First-principles data

We ran r²SCAN on an O atom (bonded to 2 In and 2 Zn; 3.90 Å from the defect) at interstitial H (charge +1; as a hydroxyl; nearest metals Ga at 2.3 Å, In at 2.7 Å, In at 2.7 Å, In at 2.9 Å and In at 2.9 Å) in amorphous In-Ga-Zn oxide (In:Ga:Zn = 3:1:2) (remark: not checked against measurements; a learned potential made the glass; includes a lasting rearrangement of the glass; without the cell's charged background, about 0.2 eV higher per unit of positive charge; with the core hole its sign may differ) and found that its initial-state O 1s core-level binding energy shift relative to the O average in the defect-free film is 0.13 eV and its initial-state chemical shift of the O 1s XPS binding energy from the same atom's defect-free value is 0.16 eV.
When interstitial Ca diffusion in alpha-quartz GeO<sub>2</sub> [#152] (path: the lowest for long-range travel along one line, charge +2) is calculated with r²SCAN (remark: not checked against measurements), the migration barrier at a hydrostatic volumetric strain of -1.5% is 0.243 eV, the migration barrier at a hydrostatic volumetric strain of +1.5% is 0.234 eV, the diffusion barrier at -2% equibiaxial strain in the (001) plane is 0.251 eV, the diffusion barrier at +2% equibiaxial strain in the (001) plane is 0.206 eV, the activation energy for migration in the most favorable orientation, uniaxially stressed along [100] to -1% strain is 0.281 eV and the activation energy for migration in the most favorable orientation, uniaxially stressed along [100] to +1% strain is 0.207 eV.
We ran rev-vdW-DF2//r2SCAN+rVV10 on the reaction CH3* → CH3(g) (desorption of a radical) at a surface C atom on otherwise H-covered diamond(110) (a neighbouring C bears H, 1.07 nm² cell) (remark: not checked against measurements) and found that its ΔE<sub>des</sub> is 2.96 eV.
We ran PBEsol ΔSCF on r2SCAN+rVV10 geometries on an N atom (in C6H17HfN3; bonded to 2 C and Hf, and to Si of the surface) of reacted Hf(NMe2)4 (split into C6H17HfN3 (on N and Si), H (on N) and C2H6N (on Si)) on bare β-Si3N4(10-10) (coverage 0.76 per nm²) (remark: its lab check passed, but had no case like this; other products may be lower) and found that its N 1s core-level binding energy (CLBE, from the surface's pre-adsorption vacuum level, aligned to one measured peak) is 405.86 eV and its N 1s CLS relative to the substrate component is 2.20 eV.
We ran r2SCAN molecular dynamics on the recoil ejection of F from the surface of fluorinated monoclinic HfO<sub>2</sub>(-111) with 18.3 × 10¹⁴ F atoms/cm² (25° off-normal (outward) kick at a random open azimuth on the outermost F atom, surface bond count 1 (F-Hf), 1.31 nm² surface cell at 0 K) (remark: not checked against measurements) and found that its estimated asymptotic outward kinetic energy of F for an initial recoil energy of 8.179 eV is 0.19 eV, its estimated asymptotic outward kinetic energy of F for an initial recoil energy of 8.848 eV is 0.69 eV and its estimated asymptotic outward kinetic energy of F for an initial recoil energy of 11.38 eV is 2.72 eV.
We ran ωB97X-D3(BJ) on gaseous Ru(SiH2Cl)Cl3 and found that its dipole moment is 0.51 D.
When Be on Si's site next to F on C's site in 4H-SiC [P63mc] (4H polytype, charge 0, spin 1/2, on the hexagonal site of Si and the quasi-cubic site of C, about C1 symmetry, nucleus: Si with 3 C at 1.83 to 1.85 Å and 1 F at 1.85 Å, 3.45 Å from the atom with the most spin) is calculated with r2SCAN on HSE06 geometries (remark: this charge is never the stable one), the atomic spin population (Voronoi partitioning) is 0.036 electrons.
We ran harmonic transition-state theory on RPBE//rev-vdW-DF2 on the reaction Ni(tmeda)* → Ni(CH3N(CH2)CH2CH2N(CH3)CH3)* + H* on Al-terminated NiAl(100) (tmeda: tetramethylethylenediamine) (remark: the barrier may be too low, as DFT didn't follow the whole path) and found that its log10 of the forward rate constant in s⁻¹ at 200 °C is 0.2, its log10 of the forward rate constant in s⁻¹ at 300 °C is 2.4, its log10 of the forward rate constant in s⁻¹ at 400 °C is 4.0 and its base-10 logarithm of the per-site reverse rate constant in s⁻¹ at 300 °C and unit coverages is -3.8.
We ran r²SCAN on an O atom (bonded to 2 In and 2 Zn; 3.13 Å from the defect) at interstitial H (charge -1; as H on metal; nearest metals Zn at 1.7 Å, In at 1.9 Å, Zn at 2.9 Å, Zn at 3.3 Å and Zn at 3.4 Å) in a-In-Zn-O (cation ratio In:Zn = 1:1) (remark: not checked against measurements; a learned potential made the glass; usually not the lowest form at this charge; includes a lasting rearrangement of the glass; without the cell's charged background, about 0.2 eV higher per unit of positive charge; with the core hole its sign may differ) and found that its initial-state O 1s core-level binding energy shift relative to the O average in the defect-free film is 0.24 eV and its initial-state chemical shift of the O 1s XPS binding energy from the same atom's defect-free value is 0.16 eV.
We ran RPBE//rev-vdW-DF2 on SiHI<sub>2</sub> adsorbed on a silicon-terminated Mo<sub>3</sub>Si(110) slab precovered with 5.9 oxygen atoms per nm² (simulation cell of 1.35 nm² in the surface plane) (remark: the same calculation in rev-vdW-DF2 missed its lab check on clean surfaces; the layer rearranges into a higher form than its reference, and a lower one may exist; an adsorbed state may be short-lived) and found that its adsorption energy difference from the bare surface (positive if weaker) is 0.42 eV.
We ran r²SCAN on a pair made of a Si-site vacancy and Ge-site P in zinc-blende Si<sub>0.5</sub>Ge<sub>0.5</sub> (an ordered alloy, charge +1, C3v symmetry, local vibrational mode: the only one, 2-fold degenerate) and found that its fraction of the mode's kinetic energy localized on the defect's P atom is 0.41, its mode KE fraction on one Si at 2.30 Å from defect P (max. of 3 values) is 0.17, its kinetic energy fraction of the mode localized on the 2nd largest contributor of the 3 Si neighbors at 2.30 Å from the defect P is 0.17 and its kinetic energy fraction of the mode localised on the 3rd largest contributor of the 3 Si neighbours at 2.30 Å from the defect P is 0.17.
We ran optB86b-vdW on r2SCAN geometries on Rh in solid solution in WSi<sub>2</sub> [#139] (chemical potentials bounded by the elemental phases or spontaneous vacancy formation, competing compounds not considered) (remark: the same calculation in r2SCAN missed its lab check; may not be converged with the cell's size; this route is in doubt) and found that its equilibrium activation energy Q for diffusion via W vacancies in the W-rich limit, measured from its lowest-energy site is 9.05 eV, its Q (V_Si mechanism, equilibrium, W-rich, from the most stable site) is 2.71 eV, its Q (V_W mechanism, equilibrium, Si-rich, from the most stable site) is 8.13 eV and its equilibrium activation energy Q for diffusion via Si vacancies in the Si-rich limit, measured from its lowest-energy site is 4.55 eV.
We ran r2SCAN with a full core hole on an O atom (of a hydroxyl; neighbours Ga at 2.03 Å (which has 5 O), In at 2.22 Å (6 O), In at 2.23 Å (5 O); H at 0.963 Å; 0.96 Å from the defect) at interstitial H (charge +1; as a hydroxyl; nearest metals Zn at 2.4 Å, Ga at 2.5 Å, Ga at 2.5 Å, In at 2.7 Å and In at 2.8 Å) in a-In–Ga–Zn–O with cation ratio In:Ga:Zn = 1:4:1 (remark: such values missed their lab check; a learned potential made the glass) and found that its change in oxygen K-edge X-ray absorption onset energy from that of the same atom without the defect is 2.42 eV and its change in oxygen K-edge X-ray absorption centroid energy from that of the same atom without the defect is 1.09 eV.
When the reaction InCH3(g) → InCH3* (adsorption of a growth species) on clean (110) face of AlSb (1.61 nm² slab cell) is calculated with ωB97M-V//r2SCAN+rVV10 (remark: not checked against measurements), the energy of adsorption (negative when energetically favourable) is -1.70 eV.
We ran r2SCAN on HSE06 geometries on a pair made of Zr-site La and Zr-site Al in monoclinic ZrO<sub>2</sub> [#14] (charge -1, spin 1/2, about C1 symmetry, nucleus: O with 3 Zr at 2.05 to 2.14 Å, 4.8 Å from the atom with the most spin) (remark: this charge is never the stable one; in a test radical the isotropic part was over 25% off the all-electron value) and found that its ¹⁷O A<sub>iso</sub> is -5.49 MHz and its ¹⁷O dipolar hyperfine coupling T (A∥ = a<sub>iso</sub> + 2T) is -3.63 MHz.
When an adsorbed magnesium cluster of 4 atoms on clean GaN(10-10) (lowest in energy among the heaped or upright isomers) is calculated with r2SCAN+rVV10, the shortest Mg-Mg distance in the cluster is 2.78 Å, the nearest-neighbour distance to surface N is 2.05 Å, the total Hirshfeld spin moment of the cluster is 0.0 μ_B and the cluster adhesion energy referenced to the unrelaxed gas-phase cluster in its supported shape (positive means bound) is 6.55 eV.
When an interstitially incorporated O<sub>2</sub> molecule in amorphous indium-gallium oxide (In:Ga molar ratio of 1:5) (void-adjacent site whose q = 0 configuration is triplet O<sub>2</sub> with neither O metal-bound) is calculated with DD-PBE0 (remark: a learned potential made the glass; not checked against measurements, and a related check on crystals missed; one site in one model), the E<sub>CBM</sub> - E(0/2−) is 1.53 eV, the E<sub>CBM</sub> - E(0/−) is 1.89 eV and the E<sub>CBM</sub> - E(−/2−) is 1.16 eV.
We ran RPBE//rev-vdW-DF2 on the reaction Ir(CH2CHCHCH2)(Cp)* + O* → Ir(cyclo[CCHCHCHCH])(CH2CHCHCH2)* + OH* on Ir(211) precovered with 7.7 O per nm² (simulation cell of 1.82 nm² in the surface plane) and found that its E<sub>a</sub> relative to separately adsorbed reactants is 1.10 eV.
When the gas-phase oxidative addition Rh(hfac)(CO)<sub>2</sub> + NH<sub>3</sub> → RhH(hfac)(NH<sub>2</sub>)(CO)<sub>2</sub>, hfac = 1,1,1,5,5,5-hexafluoropentane-2,4-dionate (hfac: hexafluoroacetylacetonate) is calculated with PW6B95-D3(BJ)//ωB97X-D3(BJ) (remark: the same calculation in ωB97M-V missed its lab check on activation energies), the ΔH‡ (298 K, singlet path, vs. separated reactants) is 172.3 kJ/mol.
We ran LAK on r2SCAN geometries on a Zn atom (neighbours O at 1.89, 1.91 and 2.06 Å; H at 1.66 Å; nearest metal In at 2.88 Å; 1.66 Å from the defect) at an O vacancy with one H 3.4 Å away (charge -1; as H on metal; the missing O was bonded to 3 In and 1 Zn; the metals nearest to the vacant site are Ga at 1.6 Å, In at 1.7 Å, In at 2.4 Å, Zn at 3.0 Å and In at 3.6 Å) in a-In–Ga–Zn–O with cation ratio In:Ga:Zn = 2:1:1 (remark: such values missed their lab check; a learned potential made the glass; metals trap two of the electrons, and in HSE06 such forms are almost never as stable as charge +1) and found that its ⁶⁷Zn C_Q is -24.7 MHz and its quadrupole asymmetry parameter η is 0.73.
When a pair made of an In-site vacancy and Ga-site Sn in InGaZnO<sub>4</sub> [#10] (cation-ordered structure, In site coordinated by 6 O, average distance 2.19 Å, total magnetic moment 2 μB for q = 0 and 1 μB for q = -1) is calculated with HISS (remark: one charge is never the lowest (negative U); the same atoms are lower as another defect; such values missed their lab check), the free-to-bound emission linewidth at 0 K (electron capture in charge state 0) is 0.53 eV.
We ran r2SCAN+rVV10 on a 5-atom Co cluster on bare Si(100), with buckled dimers (p(2×2)) (lowest heaped or upright form) (remark: an atom lies within the surface) and found that its total Hirshfeld spin moment of the cluster is 3.9 μ_B.
When gaseous GeH2(CO) (name: carbonyldihydridogermanium) is calculated with binary-encounter-Bethe (BEB) theory on G0W0 levels//ωB97X-D3(BJ) (remark: not checked against measurements), the electron collisional ionisation rate coefficient in a Maxwellian plasma with kT_e = 2 eV is 3.9e-16 m³/s, the electron collisional ionisation rate coefficient in a Maxwellian plasma with kT_e = 3 eV is 2.6e-15 m³/s, the electron collisional ionisation rate coefficient in a Maxwellian plasma with kT_e = 5 eV is 1.4e-14 m³/s and the electron collisional ionisation rate coefficient in a Maxwellian plasma with kT_e = 10 eV is 6.2e-14 m³/s.
We ran HSE on Ga on Si's site next to Mg on Si's site in α-quartz SiO2 [P3221] (in its lowest form at each charge) (remark: depends on the cell's size; not checked against measurements) and found that its pressure coefficient of ε(0/-1) − E<sub>V</sub> is 178 meV/GPa and its d[E<sub>C</sub> − ε(0/-1)]/dP is -73 meV/GPa.
When an O atom (bonded to 3 Ga; 2.17 Å from the defect) at interstitial H (charge -1; as a hydroxyl; nearest metals Zn at 2.6 Å, Zn at 2.7 Å, Ga at 2.7 Å, In at 2.8 Å and Ga at 2.9 Å) in amorphous In-Ga-Zn oxide (In:Ga:Zn = 1:3:2) is calculated with r²SCAN (remark: not checked against measurements; a learned potential made the glass; metals trap two of the electrons, and in HSE06 such forms are almost never as stable as charge +1; without the cell's charged background, about 0.2 eV higher per unit of positive charge; with the core hole its sign may differ), the initial-state O 1s core-level binding energy shift relative to the O average in the defect-free film is 0.79 eV and the initial-state chemical shift of the O 1s XPS binding energy from the same atom's defect-free value is 0.16 eV.
We ran rev-vdW-DF2//r2SCAN+rVV10 on the removal of one surface atom as GeCl4(g) on Ge(110):H, one H on each top Ge atom, after substituting Cl for 4.4 H per nm² (lateral cell area of 1.36 nm²) (remark: not checked against measurements; an upper bound) and found that its removal energy at the easiest site found, with any ligands taken from the surface is 4.38 eV.
When the reaction Ru(chd)(CO)3* + O* → Ru(CO)3* + cyclo[CH(O)CH2CH2CHCHCH]* on Ru(0001) (chd: 1,3-cyclohexadiene) is calculated with harmonic transition-state theory on r2SCAN+rVV10//rev-vdW-DF2 (remark: the same calculation in rev-vdW-DF2 missed its lab check on barriers; a ligand is bound by another atom than usual; only an estimate, as no saddle converged), the base-10 logarithm of the per-site reverse rate constant in s⁻¹ at 300 °C and unit coverages is -7.7.
We ran r2SCAN ΔSCF on r2SCAN+rVV10 geometries on a C atom (in C5O5W; bonded to O and W) of reacted W(CO)6 (split into C5O5W (on Cu) and CO (on Cu)) on bare Cu(100) (coverage 0.99 per nm²) (remark: its lab check passed, but had no case like this; other products may be lower; a charge-transfer final state, so the main line may lie higher) and found that its binding energy of the C 1s photoemission line (zero at the Fermi level, calibrated using one measured line) is 286.14 eV.
When Zr-site Pt in ordered PbZr<sub>0.5</sub>Ti<sub>0.5</sub>O<sub>3</sub> [#160] is calculated with r²SCAN (remark: the spin is unsure), the m<sub>loc</sub>(Pt), q = +2, PAW-sphere projection is 0.50 μ_B.
We ran ωB97M-V/SMD//B3LYP-D4 on rupture of the silicon–oxygen bond of the low-k organosilicate model compound Si(CH<sub>3</sub>)(OH)<sub>2</sub>-OSiH<sub>3</sub> by HF in an aqueous medium (+1 explicit H2O, [etchant] = 1 M, associative route) (remark: this method missed its lab check) and found that its Gibbs free energy of association of the separated reactants into the reactant complex at 25 °C is 20.2 kJ/mol, its G(TS1) − ΣG(isolated reactants) at 25 °C (Si–F bond formation and 2 H transfers) is 86.2 kJ/mol, its ΔG(INT) vs. separated reactants (adduct, 25 °C) is 56.9 kJ/mol, its Gibbs free energy of TS2 (Si–O bond cleavage with 2 H transfers) relative to the separated reactants at 25 °C is 79.2 kJ/mol and its G(product complex) − G(separated reactants) at 25 °C is 4.8 kJ/mol.
We ran ωB97X-D3(BJ) on gaseous Fe(CO)4(N2)⁺ (doublet, cation of: tetracarbonyl(dinitrogen)iron) and found that its zero point energy (ZPE) is 1.119 eV.
When a single O adatom on Rh(111) is calculated with transition-state theory on PBEsol (remark: the same calculation in r2SCAN+rVV10 missed its lab check on barriers), the site-to-site jump frequency per path along the easiest direction at 25 °C is 13000 s⁻¹, the site-to-site jump frequency per path along the easiest direction at 100 °C is 750000 s⁻¹, the site-to-site jump frequency per path along the easiest direction at 250 °C is 7.9e+07 s⁻¹ and the site-to-site jump frequency per path along the easiest direction at 400 °C is 1e+09 s⁻¹.